Calculated properties

Task: estimate the ωB97X-D3(BJ) result for the gas-phase ligand-exchange reaction GeH3Cl + SiH4 → GeH4 + SiH3Cl.
Answer: reacting Ge-Cl bond length in reactant 1 2.15 Å, Mayer bond order of the first reactant's reacting germanium–chlorine bond 1.01, Hirshfeld charge q_Ge in reactant 1 0.33 e, length of the silicon–hydrogen bond that reacts in the second reactant 1.48 Å, second-reactant Mayer bond order for the Si–H bond that undergoes reaction 0.96 and Hirshfeld (stockholder) charge of silicon in the second reactant 0.29 e

Task: estimate the ωB97X-D3(BJ) result for the GeCl3I + HI → GeCl2I2 + HCl TS (protolysis, gas phase) (singlet path).
Answer: breaking Ge–Cl bond length 2.39 Å, order of the breaking germanium-chlorine bond from Mayer analysis 0.61, breaking H–I bond length 1.96 Å, order of the breaking hydrogen-iodine bond from Mayer analysis 0.40, Ge···I separation in the nascent bond 2.82 Å and MBO of the forming Ge–I bond 0.64